BAs (F-43m), Sb migration by the interstitial mechanism, zinc-blende, charge +1 by HSE06 hybrid DFT -> migration barrier (in all three dimensions) 3.21 eV
Mo (Im-3m), N migration by the interstitial mechanism, bcc by r2SCAN meta-GGA -> migration barrier (in all three dimensions) 0.74 eV
zinc blende GaP, migration of the Ge_Ga–v_Ga pair, q=-2 by HSE06 hybrid DFT (remark: this method missed its lab check) -> migration barrier (in all three dimensions) 2.44 eV
rock salt LiF, vacancy-mediated Li self-diffusion, q=-1 by RPA+ on HSE06's orbitals -> migration barrier (one hop, over the shortest distance, 2.82 Å) 0.68 eV
SnO (P4/nmm), Mo migration by the interstitial mechanism, tetragonal, charge +2, unpaired electrons: 2 by r2SCAN meta-GGA (remark: The search reached its limit of time before it had tried every likely hop, so a lower path is likelier than usual) -> migration barrier (within the (0 0 1) plane) 1.60 eV
ZnTe, Hf migration by the interstitial mechanism, zinc-blende, charge +2 by RPA+ on HSE06's orbitals (remark: this method missed its lab check) -> migration barrier (in all three dimensions) 0.88 eV
AlN (P63mc), La migration by the vacancy mechanism, wurtzite, on Al's site, paired with a vacancy of Al, charge -3 by HSE06 hybrid DFT -> migration barrier (within the (0 0 1) plane) 3.26 eV
Ti4GeSi7 (I212121), Si migration by the interstitial mechanism, path: the easiest by r²SCAN on a learned potential's paths -> migration barrier 0.37 eV
bixbyite In₂O₃, interstitial Be (Beᵢ) diffusion, q=+2 by HSE06 hybrid DFT -> migration barrier (in all three dimensions) 1.81 eV
bixbyite Y₂O₃, interstitial S (Sᵢ) diffusion, q=-2 by HSE06 hybrid DFT (remark: In r2SCAN a form with the displaced host atom further from the guest, or the host further rearranged, lies up to 1.1 eV below the lowest compact form; this method missed its lab check) -> migration barrier (in all three dimensions) 1.63 eV
zinc blende GaAs, interstitial Ti (Tiᵢ) diffusion, q=+2, unpaired electrons: 2 by RPA+ on r²SCAN's orbitals -> migration barrier (in all three dimensions) 1.35 eV
SiC (P63mc), B migration by the interstitial mechanism, 4H, charge +3 by r2SCAN meta-GGA -> migration barrier (within the (0 0 1) plane) 1.39 eV, upper bound on the migration barrier (in all three dimensions) 3.07 eV